LAK on r2SCAN geometries gives a Ga atom (bonded to 4 O; to 5 O without the defect; 3.94 Å from the defect) at an O vacancy holding one H (charge +1; as H on metal; the missing O was bonded to 1 In and 2 Ga; nearest metals Ga at 1.7 Å, In at 2.2 Å, Ga at 2.8 Å, Ga at 3.0 Å and Ga at 3.3 Å) in amorphous In-Ga-O with In:Ga = 1:5 (remark: such values missed their lab check; a learned potential made the glass; includes a lasting rearrangement of the glass) a ⁷¹Ga QCC (C_Q) of 19.8 MHz.
DFT (r2SCAN) predicts that a Ga atom (neighbours O at 1.81, 1.83, 1.90 and 1.98 Å; nearest metal Ga at 3.16 Å; 3.32 Å from the defect) at an O vacancy (charge +2; the missing O was bonded to 3 Ga; nearest metals Ga at 1.8 Å, Ga at 2.4 Å, Ga at 2.6 Å, Ga at 2.9 Å and Ga at 3.3 Å) in amorphous Ga-Zn-O with Ga:Zn = 5:1 (remark: such values missed their lab check; a learned potential made the glass; includes a lasting rearrangement of the glass) has a ⁷¹Ga QCC (C_Q) of 18.9 MHz and an asymmetry parameter η of the electric field gradient tensor of 0.83.
LAK on r2SCAN geometries gives a Ga atom (bonded to 4 O at 1.81 to 1.93 Å) in a-Ga2O3 (quenched sample no. 5, free of defects) (remark: such values missed their lab check; a learned potential made the glass) a ⁷¹Ga QCC (C_Q) of 31.0 MHz.